| Crystal | Symmetry | Case | Method | Remark | Result |
|---|---|---|---|---|---|
| the reaction cyclo[CCCH2CCHCHCHCH]* → cyclo[CCCH2CCCHCHCH]* + H* on Al/Ir-terminated IrAl(110) | - | - | optB88-vdW//rev-vdW-DF2 | not checked against measurements | reaction energy E_rxn, non-interacting separate adsorbates -0.44 eV |
| free-standing (201) slab of antipolar orthorhombic (Pbca) HfO2 with 8 cation layers | - | orientation given in the axes of a 10.0 × 5.2 × 5.0 Å cell, both faces clean | r2SCAN+rVV10 | the same calculation in HSE06 missed its lab check; the k-mesh can miss a band edge | bulk-referenced ionization potential (average of the two surfaces) 6.53 eV |
| wurtzite GaN with Y on 8.33% of the cation sites | - | (0001) film at -3% biaxial strain, one quasi-random Ga44Y4N48 cell | r2SCAN+rVV10 | - | mass density 6.266 g cm⁻³; effective polar phonon wavenumber perpendicular to c 567 1/cm; ω_eff,∥ of the polar phonons (∥ c) 537 1/cm |
| bare Si(100), with buckled dimers (p(2×2)) | - | Si atom (bonded to 2 C and 2 Cl) of intact adsorbed SiMe2Cl2, coverage 0.85 per nm² | r2SCAN on r2SCAN+rVV10 geometries | at best metastable, as a reacted form is lower; less sure, as electrons probably drifted into a level that the hole pulls down | QTAIM charge of Si in the presence of the core hole, including the hole's charge 1.92 e; ΔN_Bader of the adsorbate (core-hole state minus ground state, overestimates charge transfer) 0.23 |
| aqueous cleavage of the Si-H bond of Si(NH2)3-H (a cluster model of hydrogen-rich nitride or polysilazane) by OH⁻ | - | extra explicit waters: 3, etchant: 1 M, mechanism: associative | DLPNO-CCSD(T)/CBS//B3LYP-D4 plus ωB97M-V/SMD solvation | this method missed its lab check | G(product complex) − G(separated reactants) at 25 °C -77.5 kJ mol⁻¹ |
| initially bare wurtzite ZnO(10-10) after O → 2 Br substitution of 6.0 O per nm² | - | removal of one surface atom as ZnBr2(g), 1.34 nm² surface cell | HSE06//r2SCAN+rVV10 | not checked against measurements; an upper bound | removal energy at the easiest site found, with any ligands taken from the surface 0.52 eV |
| isolated neutral He–Rh diatomic system | - | lowest state found, φ defined by V(r) = (Z_1Z_2e²/4πε_0r)φ(r) | scalar-relativistic r2SCAN | not checked against measurements | screening function at an interatomic distance of 0.7 Å 0.0355; screening function at an interatomic distance of 0.8 Å 0.0243; screening function at an interatomic distance of 0.9 Å 0.0166; screening function at an interatomic distance of 1 Å 0.0111; screening function at an interatomic distance of 1.1 Å 0.00732; screening function at an interatomic distance of 1.2 Å 0.00472 |
| amorphous oxide with a metal composition of In:Ga:Zn = 1:2:1 | - | Ga atom (bonded to 5 O at 1.87 to 2.03 Å), quenched sample no. 1, free of defects | r2SCAN with semicore states | such values missed their lab check; a learned potential made the glass | nuclear quadrupole coupling constant C_Q of ⁷¹Ga 8.9 MHz |
| SiBr4 adsorbed on bare TiN(100) | - | coverage 0.86 per nm², intact | r2SCAN+rVV10 | partly dissociated, with a bond stretched by over 18%; at best metastable, as a reacted form is lower in r2SCAN+rVV10 | energy cost of deforming the surface to its adsorbed geometry 1.47 eV; ΔE_def of the adsorbate 5.29 eV; E_int between the deformed adsorbate and surface -9.44 eV; change in nonlocal dispersion energy on adsorption -0.75 eV; zero-point vibrational energy difference upon adsorption -0.02 eV; highest harmonic wavenumber of the adsorbate 449 1/cm |
| amorphous In-Ga-O with In:Ga = 1:1 | - | O atom (bonded to 3 In and 1 Ga; to 2 In and 1 Ga without the defect; 3.63 Å from the defect) at interstitial H (charge -1; as a hydroxyl; nearest metals Ga at 2.5 Å, Ga at 2.5 Å, Ga at 2.5 Å, In at 2.5 Å and Ga at 3.1 Å) | r2SCAN | not checked against measurements; a learned potential made the glass; metals trap two of the electrons, and in HSE06 such forms are almost never as stable as charge +1; includes a lasting rearrangement of the glass; without the cell's charged background, about 0.2 eV higher per unit of positive charge; with the core hole its sign may differ | initial-state ΔBE(O 1s) vs. the O mean in the defect-free film 0.10 eV; ΔE_B(O 1s, initial state) with respect to the same site in the defect-free cell 0.54 eV |
| reaction Ir(C2H4)(g) + e⁻ → Ir(g) + C2H4⁺(g) + 2e⁻ | - | - | r2SCAN-D4//ωB97X-D3(BJ) | not checked against measurements; includes a large, rough spin-orbit shift | 0 K thermochemical threshold energy 12.38 eV |
| La3Pd4 | R-3 | geometry optimized at the r²SCAN level | PBEsol | - | specific Sharvin conductance, (0001) plane 0.389 ×10¹⁵ S/m²; specific Sharvin conductance, (10-10) plane 0.245 ×10¹⁵ S/m²; specific Sharvin conductance, (11-20) plane 0.246 ×10¹⁵ S/m²; specific Sharvin conductance, (10-11) plane 0.365 ×10¹⁵ S/m² |